Q: What does HISS give for interstitial H near the interface of SiO2 on 4H-SiC(1-100) (2.9 Å into the 4H-SiC from interface 1, bonded to 1 C + 1 Si at charge +1, bonded to 3 Si at charge -1) (remark: one site in one model; its depth differs with its charge; the same calculation in HSE06 missed its lab check)?
A: The transition level above valence band of 4H-SiC (+1/-1) is 2.27 eV.